SevenNet-0 (machine-learned potential) run on PbGaEu in P63/mmc, #194 finished: wavenumber of the lowest-lying optical phonon at the Brillouin zone centre (negative if imaginary) = 24.04 cm^-1